Simulation summary

formula; symmetry; case; theory; remark; result
clean (-111) face of m-HfO2; -; reaction H2 → H* + H* (dissociative adsorption), 1.31 nm² supercell; rev-vdW-DF2//r2SCAN+rVV10; r2SCAN+rVV10 missed its lab check on barriers; "ΔE‡ relative to the adsorbed reactants 0.71 eV; transition-state energy relative to the separated reactants 0.55 eV; ΔE‡_rev 0.23 eV; overall ΔE‡ (greatest rise from any state to any that follows it) 0.71 eV"
Zn4SeS3; P-43m, No. 215; C_Se, ordered phase of the alloy; G0W0 from r2SCAN + r2SCAN relaxation energies; "the host's gap may be too narrow; not converged with the cell's size; not checked against measurements"; trap level Et − Ev (-/2-) 1.94 eV
ZnO (zinc oxide); -; Al_Zn-Sn_Zn associate, charge +1, Cs symmetry, local vibrational mode: the highest of 7, mainly a stretch of O-Al; r2SCAN meta-GGA; the structure may be metastable in r2SCAN; "fraction of the mode's kinetic energy on one O atom 1.76 Å from the defect Al atom 0.63; proportion of the vibrational mode's kinetic energy localised on the aluminum of the defect 0.30; vibration angle of the defect's Al atom with respect to the c-axis 25 deg"
gaseous PdF(acac); -; name: (acetylacetonato)fluoropalladium; G0W0@ωB97X-D3(BJ)//ωB97X-D3(BJ); not checked against measurements; "binding energy of occupied level 19, counted from the highest, with levels of like energy grouped 17.4 eV; binding energy of occupied level 20, counted from the highest, with levels of like energy grouped 18.5 eV; binding energy of occupied level 21, counted from the highest, with levels of like energy grouped 20.0 eV; binding energy of occupied level 22, counted from the highest, with levels of like energy grouped 23.2 eV; binding energy of occupied level 23, counted from the highest, with levels of like energy grouped 24.5 eV; binding energy of occupied level 24, counted from the highest, with levels of like energy grouped 25.3 eV"
tetragonal strontium titanate; -; Ni_Ti, charge -2, spin 1, about C4h symmetry, nucleus: Ti with 6 O at 1.82 to 2.05 Å, 3.85 Å from the atom with the most spin, mean of 6 alike; DD-PBE0 on HSE06 geometries; some of the distortion may be the host's own; integrated spin magnetization in the atom's Voronoi volume 0.011 electrons
initially clean Ge(100)-p(2×2) (asymmetric dimers) with 0.8 O/nm² added; -; recoil ejection of GeO from the surface, GeO with its shared ligands kicked outward normal to the surface, its Ge bonded to 2 surface Ge atoms and its O atoms making 1 bonds to surface Ge, Ge 0.07 Å under the uppermost atom, 1.28 nm², 0 K, one run at 5.461 eV recoil; r2SCAN molecular dynamics; -; magnetic moment summed over the atomic spheres of the GeO at 201.34 fs 0.00 Bohr magnetons
AlN (aluminum nitride); -; C_N-Ga_Al associate, lowest-energy configuration for each charge state; HSE06 hybrid DFT; "it may have changed its form; not checked against measurements"; formation energy at -2% (001) biaxial strain relative to the unstrained crystal, charge state +1, Fermi level at the valence band maximum -10 meV
wurtzite BeO; P63mc; Re on Be's site; r2SCAN meta-GGA; this charge state isn't settled; net atomic charge of Re from Bader analysis, defect charge state -2 -0.09 e
Si(OEt)4 adsorbed on α-cristobalite SiO2(101) with 4.9 F per nm²; -; intact molecule, surface coverage 0.61 nm^-2; r2SCAN+rVV10; -; smallest interatomic distance between non-bonded adsorbate O and surface Si atoms 3.24 Å
MgO (magnesium oxide); -; N_O-Sc_Mg associate, charge 0, atom: Mg with 1 N at 2.10 Å and 5 O at 2.12 to 2.13 Å, 2.1 Å from the defect; PBEsol ΔSCF on r2SCAN geometries; "such values missed their lab check, which had only other elements; the frozen core may make Mg's shifts 10 to 20% too large"; Mg 2p core-level shift (CLS) referenced to the ideal bulk crystal -0.44 eV
vanadium-doped R3m InGaZnO4 with a dopant concentration of 1.4×10²¹ cm⁻³ (11.1% of the gallium sites); -; ordered uncharged dopants of point symmetry m, crystal with separate gallium and zinc layers, r2SCAN-optimized lattice of the undoped material, spin-orbit effects ignored; r2SCAN meta-GGA; "not checked against measurements; another form is close in energy, and other methods may prefer it; one dopant per cell can't show mixed charge states"; host-band free-carrier count per dopant 0.00
amorphous oxide of Ga and Zn in the atomic ratio 1:2; -; Zn atom (bonded to 4 O at 1.90 to 2.09 Å), defect-free, melt-quenched sample 5; r2SCAN with semicore states; "such values missed their lab check; a learned potential made the glass"; electric quadrupole interaction constant C_Q(⁶⁷Zn) 26.7 MHz
Si(100)-(2×1):OH,H (one OH and one H per dimer, same-side OH ordering along the row); -; recoil ejection of H from the surface, H atom 0.64 Å below the topmost atom, with 1 H-Si bond to the surface, 3.692 eV recoil along the outward surface normal, 1.18 nm² cell, 0 K, single trajectory; r2SCAN molecular dynamics; -; "upward displacement of the H atom at 2.14 fs 0.53 Å; upward displacement of the H atom at 4.92 fs 1.05 Å; upward displacement of the H atom at 9.04 fs 1.56 Å; upward displacement of the H atom at 14.85 fs 2.06 Å"
pristine Ru(0001); -; "O atom (bonded to C and Ru; O-C 1.27 Å, O-Ru 2.05 Å) of intact adsorbed Ru(acac)3, at a coverage of 0.63/nm²"; RPBE ΔSCF on r2SCAN+rVV10 geometries; "its lab check passed, but had no case like this; partly dissociated, with a bond stretched by over 18%; a charge-transfer final state, so the main line may lie higher"; O 1s binding energy (referenced to the Fermi level, calibrated to one measured line) 531.33 eV
the reaction TaCp2* → Ta(cyclo[CCHCHCHCH])(Cp)* + H* on N-terminated ε-TaN(10-11); -; -; harmonic transition-state theory on optB88-vdW//rev-vdW-DF2; "the same calculation in rev-vdW-DF2 missed its lab check on barriers; the barrier may be too low, as DFT didn't follow the whole path; the barrier may be far too high, as the path may not begin at the reactant's lowest pose"; "log10 of the rate constant of the forward reaction in s⁻¹ at 200 °C 9.9; log10 of the rate constant of the forward reaction in s⁻¹ at 300 °C 10.7; log10 of the rate constant of the forward reaction in s⁻¹ at 400 °C 11.2"
cubic yttrium oxide; Ia-3, No. 206; Zn_Y-V_Y associate, at the energy minimum of the migration path; DFT (PBEsol); "the pair may not be bound; a rival form or path lies close; not checked against measurements"; "lowest diagonal component of the elastic dipole tensor in its principal axes, for charge state -4 and a Fermi level at the valence band edge (positive if it swells the crystal) 6.8 eV; intermediate principal value of the elastic dipole tensor (positive = expansive) for charge state -4, Fermi level at the VBM 10.2 eV; largest elastic dipole eigenvalue at charge -4, Fermi energy at the valence-band maximum (positive if the lattice expands) 17.6 eV"